Computed values

Q: What does B2GP-PLYP-D3(BJ)//ωB97X-D3(BJ) give for the gas-phase ion-pair formation e⁻ + ZnEt → Zn⁺ + C2H5⁻ + e⁻ (remark: not checked against measurements)?
A: The reaction threshold energy from thermochemistry at 0 K is 10.05 eV.

Task: estimate the ωB97M-V//ωB97X-D3(BJ) result for the TaCl₃(OCH₂CF₃) + Cl⁻ channel of DEA to gaseous TaCl₄(OCH₂CF₃) (remark: not checked against measurements).
Answer: reaction threshold energy from thermochemistry at 0 K 0.19 eV

Task: estimate the B2GP-PLYP-D3(BJ)//ωB97X-D3(BJ) result for the gas-phase dissociative ionization e⁻ + TaCl3(OiPr) → TaCl3 + OiPr⁺ (rearranged) + 2 e⁻ (remark: not checked against measurements; a ground state's spin is unsure).
Answer: reaction threshold energy from thermochemistry at 0 K 10.39 eV

Q: What does PBE0-D3(BJ)//ωB97X-D3(BJ) give for the gas-phase ion-pair formation e⁻ + Ir(hfac)(C2H4)2 → Ir(C2H4)2⁺ + hfac⁻ + e⁻ (hfac: hexafluoroacetylacetonato) (remark: not checked against measurements; a ground state's spin is unsure)?
A: The reaction threshold energy from thermochemistry at 0 K is 7.50 eV.

Q: What does CCSD(T)//ωB97X-D3(BJ) give for the gas-phase electron-impact dissociative ionization e + CHClBr → CHBr⁺ + Cl + 2e (remark: not checked against measurements)?
A: The reaction threshold energy from thermochemistry at 0 K is 12.53 eV.

Task: estimate the PBE0-D3(BJ)//ωB97X-D3(BJ) result for the gas-phase dissociative electron attachment e⁻ + 1,3-C4H6 → C2H3⁻ + C2H3 (parent molecule: 1,3-butadiene) (remark: not checked against measurements).
Answer: reaction threshold energy from thermochemistry at 0 K 4.35 eV

Task: estimate the PBE0-D3(BJ)//ωB97X-D3(BJ) result for F⁺ fragment ion production via e⁻ + CrF₅ → CrF₄ + F⁺ + 2e⁻ in the gas phase (remark: not checked against measurements).
Answer: reaction threshold energy from thermochemistry at 0 K 18.57 eV

Q: What does B2GP-PLYP-D3(BJ)//ωB97X-D3(BJ) give for the gas-phase ion-pair formation e⁻ + iPr → C3H6⁺ + H⁻ + e⁻ (parent molecule: isopropyl radical) (remark: not checked against measurements)?
A: The reaction threshold energy from thermochemistry at 0 K is 10.50 eV.